DFT results

Within r2SCAN-D4//ωB97X-D3(BJ), gaseous WF2(NH2) (name: amidodifluorotungsten) (remark: not checked against measurements) is found to have a first VDE of the corresponding monoanion of 0.81 eV.

gaseous SiHCl3 (name: trichlorosilane (TCS)) was studied in CCSD(T)//ωB97X-D3(BJ) (remark: not checked against measurements), where its first VDE of the corresponding monoanion equals 2.62 eV.

gaseous TaH (name: tantalum monohydride) was studied in CCSD(T)//ωB97X-D3(BJ) (remark: not checked against measurements), where its first VDE of the corresponding monoanion equals 0.85 eV.

gaseous IrCp(C2H4)(CO) (name: carbonyl(cyclopentadienyl)(ethylene)iridium) was studied in r2SCAN-D4//ωB97X-D3(BJ) (remark: not checked against measurements; the ion is at best metastable), where its first VDE of the corresponding monoanion equals 0.80 eV.

gaseous PdF2 (name: palladium difluoride) was studied in r2SCAN-D4//ωB97X-D3(BJ) (remark: not checked against measurements), where its first VDE of the corresponding monoanion equals 3.48 eV.

gaseous ZrCl2I (name: dichloroiodozirconium) was studied in CCSD(T)//ωB97X-D3(BJ) (remark: not checked against measurements; a ground state's spin is unsure; probably a little low, as the bonds to iodine come out too short), where its first VDE of the corresponding monoanion equals 1.72 eV.

Within B2GP-PLYP-D3(BJ)//ωB97X-D3(BJ), gaseous CuO2 (name: copper dioxide) (remark: not checked against measurements; the double hybrid and the other functionals disagree) is found to have a first VDE of the corresponding monoanion of 4.11 eV.

Within B2GP-PLYP-D3(BJ)//ωB97X-D3(BJ), gaseous IrCp(CNMe) (name: (cyclopentadienyl)(methyl isocyanide)iridium) (remark: not checked against measurements) is found to have a first VDE of the corresponding monoanion of 1.83 eV.

Within PBE0-D3(BJ)//ωB97X-D3(BJ), gaseous BH2(OH2) (name: aquadihydridoboron) (remark: not checked against measurements) is found to have a negative-ion vertical detachment energy (ion made up of loosely held fragments) of 2.48 eV.

Within r2SCAN-D4//ωB97X-D3(BJ), gaseous RuHF (name: fluorohydridoruthenium) (remark: not checked against measurements) is found to have a first VDE of the corresponding monoanion of 1.92 eV.

Within ωB97M-V//ωB97X-D3(BJ), gaseous SBr2 (name: sulfur dibromide) (remark: not checked against measurements; spin-contaminated) is found to have a first VDE of the corresponding monoanion of 3.66 eV.

gaseous ReO(NMe2) (name: (dimethylamido)oxorhenium) was studied in B2GP-PLYP-D3(BJ)//ωB97X-D3(BJ) (remark: not checked against measurements; an electronic state is unsure), where its first VDE of the corresponding monoanion equals 1.56 eV.

gaseous BCl(AsH3) (name: (arsine)chloroboron) was studied in PBE0-D3(BJ)//ωB97X-D3(BJ) (remark: not checked against measurements), where its vertical detachment energy of the isomerized anion equals 1.01 eV.

gaseous Ti(NEtMe) (name: (ethylmethylamido)titanium) was studied in B2GP-PLYP-D3(BJ)//ωB97X-D3(BJ) (remark: not checked against measurements), where its first VDE of the corresponding monoanion equals 0.71 eV.

Within CCSD(T)//ωB97X-D3(BJ), gaseous HfCl(OH) (name: chloro(hydroxo)hafnium) (remark: not checked against measurements; spin-contaminated) is found to have a first VDE of the corresponding monoanion of 0.91 eV.

Within ωB97M-V//ωB97X-D3(BJ), gaseous NCl2 (name: nitrogen dichloride) (remark: not checked against measurements; spin-contaminated) is found to have a negative-ion vertical detachment energy (ion made up of loosely held fragments) of 4.10 eV.

Within ωB97M-V//ωB97X-D3(BJ), gaseous AlH(NMe3) (name: hydrido(trimethylamine)aluminium) (remark: not checked against measurements; more diffuse functions might bind the anion more; the ion is at best metastable) is found to have a negative-ion vertical detachment energy (ion made up of loosely held fragments) of 0.13 eV.

gaseous CHCl (name: chloromethylene) was studied in PBE0-D3(BJ)//ωB97X-D3(BJ) (remark: not checked against measurements), where its first VDE of the corresponding monoanion equals 1.68 eV.

Within ωB97M-V//ωB97X-D3(BJ), gaseous SiF3(NHMe) (name: trifluoro(methylamino)silane) (remark: not checked against measurements; the ion is at best metastable) is found to have a first VDE of the corresponding monoanion of 1.64 eV.

Within r2SCAN-D4//ωB97X-D3(BJ), gaseous SiF3(OiPr) (name: trifluoro(isopropoxy)silane) (remark: not checked against measurements; the ion is at best metastable) is found to have a first VDE of the corresponding monoanion of 1.99 eV.

Within r2SCAN-D4//ωB97X-D3(BJ), gaseous BCl(NH3) (name: amminechloroboron) (remark: not checked against measurements; the ion is at best metastable) is found to have a negative-ion vertical detachment energy (ion made up of loosely held fragments) of 1.91 eV.

gaseous SeOCl (name: chlorooxoselenium) was studied in B2GP-PLYP-D3(BJ)//ωB97X-D3(BJ) (remark: not checked against measurements; a ground state's spin is unsure), where its first VDE of the corresponding monoanion equals 4.34 eV.

gaseous TaCl2(OH) (name: dichloro(hydroxo)tantalum) was studied in ωB97M-V//ωB97X-D3(BJ) (remark: not checked against measurements; spin-contaminated), where its first VDE of the corresponding monoanion equals 1.34 eV.

gaseous SiH3(Me-amd) (name: (N,N'-dimethylacetamidinato)silane) was studied in CCSD(T)//ωB97X-D3(BJ) (remark: not checked against measurements; the ion is at best metastable), where its first VDE of the corresponding monoanion equals 0.68 eV.

gaseous C2F2 (name: difluoroacetylene) was studied in CCSD(T)//ωB97X-D3(BJ) (remark: not checked against measurements), where its first VDE of the corresponding monoanion equals 2.04 eV.

Within PBE0-D3(BJ)//ωB97X-D3(BJ), gaseous La(iPr-fmd) (name: (N,N'-diisopropylformamidinato)lanthanum) (remark: not checked against measurements) is found to have a first VDE of the corresponding monoanion of 0.48 eV.

Within r2SCAN-D4//ωB97X-D3(BJ), gaseous CrI (name: chromium monoiodide) (remark: not checked against measurements; a ground state's spin is unsure; probably a little low, as the bonds to iodine come out too short) is found to have a first VDE of the corresponding monoanion of 1.57 eV.

gaseous PtBr4 (name: platinum tetrabromide) was studied in B2GP-PLYP-D3(BJ)//ωB97X-D3(BJ) (remark: not checked against measurements), where its first VDE of the corresponding monoanion equals 4.55 eV.

Within PBE0-D3(BJ)//ωB97X-D3(BJ), gaseous Ru(CO)4(PMe3) (name: tetracarbonyl(trimethylphosphine)ruthenium) (remark: not checked against measurements; the ion is at best metastable) is found to have a first VDE of the corresponding monoanion of 1.54 eV.

Within ωB97M-V//ωB97X-D3(BJ), gaseous Co(SiH3)(CO)2 (name: dicarbonyl(silyl)cobalt) (remark: not checked against measurements) is found to have a first VDE of the corresponding monoanion of 2.51 eV.

gaseous Mo(CO)(CNMe) (name: carbonyl(methyl isocyanide)molybdenum) was studied in r2SCAN-D4//ωB97X-D3(BJ) (remark: not checked against measurements), where its first VDE of the corresponding monoanion equals 1.55 eV.

gaseous ScH (name: scandium monohydride) was studied in CCSD(T)//ωB97X-D3(BJ) (remark: not checked against measurements), where its first VDE of the corresponding monoanion equals 0.99 eV.